the aqueous cleavage of the Ge-Si bond of GeH3-SiH3 (a cluster model of SiGe) by NH2O⁻, 3 further explicit waters, etchant at 1 mol/L, direct path with no adduct by PBE0-D3(BJ)/SMD//B3LYP-D4 (remark: this method missed its lab check; ωB97M-V's barriers for Ge and SiGe are far above those from measured etch rates) => effective activation Gibbs energy at 25 °C (maximum rise above the lowest preceding minimum, reactants included) 122.5 kJ mol⁻¹, log10 of the Eyring rate constant per bond (s⁻¹) at 25 °C and 1 M etchant -8.7